At the HSE06+D3 level, rhombohedral TiSn2S3Se3 in #146 (under uniaxial strain of +1% in the [11-20] direction) shows a computed band gap of 0.72 eV. According to GAM, monoclinic AuZn5 in #11 has a computed band gap of 0.00 eV. At the TASK level, rhombohedral ordered SnS0.2Te0.8 in #166 (constrained to the Ge5STe4 lattice) shows a computed band gap of 0.00 eV. According to optB88-vdW, tetragonal FePt2Ga in #139 has a computed band gap of 0.00 eV. Measurements on unstrained PbO2 (β, P42/mnm) find an optical gap of 1.7 eV. According to LDA, β-lead(IV) oxide (biaxial ε∥ = +0.5%, (110) plane) has a computed band gap of 0.00 eV. At the GGA-PBEsol level, tetragonal ordered Mg1.5Hg0.5Ag in #123 shows a computed band gap of 0.00 eV. According to r²SCAN, Sr2Ca2SiGe in Imma (+3% biaxial strain in the (001) plane) has a computed band gap of 0.89 eV. At the ωB97X level, tetragonal Ti2SiGeO8 in #119 (constrained to the Zr2SiGeO8 lattice) shows a computed band gap of 8.87 eV. At the r²SCAN level, rhombohedral Fe4CoIn2 in #166 shows a computed band gap of 0.00 eV. At the LDA level, trigonal Ca2PbCl6 in #163 shows a computed band gap of 4.07 eV. According to r²SCAN, Fe5Pt6Ni in Cmmm has a computed band gap of 0.00 eV. In experiments on SnO2 (P42/mnm), the band gap is 3.6 eV (n-type). At the LDA level, anatase-type stannic oxide in #141 shows a computed band gap of 1.86 eV. At the HSE06 level, hexagonal Ru3Ge in #194 (constrained to the Fe3Ge lattice) shows a computed band gap of 0.00 eV. According to GGA-PBEsol, rhombohedral NiRhF6 in #148 has a computed band gap of 0.00 eV. At the r²SCAN level, MnCu14Ge in P4/mmm shows a computed band gap of 0.00 eV. According to TPSS, orthorhombic iron(II) disulfide (under uniaxial strain of +2.4% in the [010] direction) has a computed band gap of 0.98 eV. At the HSE06 level, TiNi2Al5 in P2/m shows a computed band gap of 0.00 eV. At the LDA level, 3R-cuprous aluminate (under uniaxial strain of +2% in the [0001] direction) shows a computed band gap of 1.93 eV. According to mTASK, Ag2ZnGeSe3Te in Amm2 has a computed band gap of 0.00 eV. In the lab, unstrained V3Ge (A15, Pm-3n) shows a band gap of 0 eV (a metal, no gap). At the HSE12 level, A15 V3Ge in Pm-3n (+1.12% shear strain between [001] and [110]) shows a computed band gap of 0.00 eV. According to HSE06, tetragonal Cu2TlIn5P4S4 in #121 has a computed band gap of 0.90 eV. According to WC, monoclinic Tl2GeBr3Cl2I in #8 has a computed band gap of 0.62 eV. At the TPSS level, trigonal Hf3SSe2Te3 in #156 (biaxial ε∥ = +1.6%, (0001) plane) shows a computed band gap of 0.00 eV. According to PBEsol+DMFT, orthorhombic HNiTe2 in #31 has a computed band gap of 0.00 eV.